First-principles data

| formula | symmetry | case | method | lattice constant a [Å] | lattice constant b [Å] | lattice constant c [Å] | density [g/cm³] | mean distance to the nearest neighbour [Å] | shortest distance from Co to its first shell of neighbours [Å] |
|---|---|---|---|---|---|---|---|---|---|
| Co3FeV2 | #5 | +4.5% biaxial strain in the (001) plane | DFT-PBEsol | 4.481 | 7.936 | 4.155 | 7.975 | 2.408 | 2.391 |